Calculated properties

gaseous Ru(CO)(PH3) (name: carbonyl(phosphine)ruthenium) was studied in ωB97M-V without VV10//ωB97X-D3(BJ) (remark: a ground state's spin is unsure), where its dipole moment equals 3.98 D.
gaseous SbHCl (name: chlorohydridoantimony) was studied in ωB97M-V without VV10//ωB97X-D3(BJ), where its dipole moment equals 2.22 D.
Within ωB97M-V without VV10//ωB97X-D3(BJ), gaseous GaH(OEt) (name: ethoxohydridogallium) is found to have a dipole moment of 1.31 D.